W3MoO12 (P4), -1% biaxial strain in the (001) plane / PBEsol / out-of-plane strain normal to (001) 0.312 %